[HSE06] Ba3Ir2O9 (space group P63/mmc): calculated minimum direct band gap = 2.25 eV
[HSE06] Sn3AlLiO8 (space group P63mc, no. 186): calculated minimum direct band gap = 4.09 eV, theoretical density = 5.84 g/cm³, energy relative to competing phases = 98 meV atom⁻¹
[r2SCAN] SnRb4O4 (space group P-43n, no. 218): calculated minimum direct band gap = 3.25 eV
[HSE06] SbB3O6 (space group P213, no. 198): calculated minimum direct band gap = 6.38 eV, calculated Eg (with SOC) = 6.25 eV, theoretical density = 1.04 g/cm³, energy relative to competing phases = 19 meV atom⁻¹
[HSE06] LaNdRhIrO6 (space group Cm) (remark: 4f levels left out): calculated minimum direct band gap = 1.94 eV
[r²SCAN+U] Rb6TlMnO6 (space group P21): calculated minimum direct band gap = 1.10 eV
[HSE06+D3] Cd2AsI (space group I-42d, no. 122): calculated minimum direct band gap = 1.56 eV, calculated Eg (with SOC) = 1.39 eV, theoretical density = 5.47 g/cm³, energy relative to competing phases = 28 meV atom⁻¹
[HSE06] GeSb2PTeI3 (space group R3m, no. 160): calculated minimum direct band gap = 0.63 eV
[HSE06] Ca2SnO4 (dicalcium stannate) (space group Pbam, no. 55): calculated minimum direct band gap = 4.62 eV [experiment: band gap 5.05 eV]
[HSE06] PdBeSe2 (space group P-4m2, no. 115): calculated minimum direct band gap = 1.58 eV, calculated Eg (with SOC) = 1.01 eV
[HSE06] Ga2BaSi2As2 (space group R-3m, no. 166): calculated minimum direct band gap = 0.68 eV
[HSE06] K6Ta3Nb3O24B4 (space group Pm, no. 6): calculated minimum direct band gap = 3.94 eV, calculated Eg (with SOC) = 3.77 eV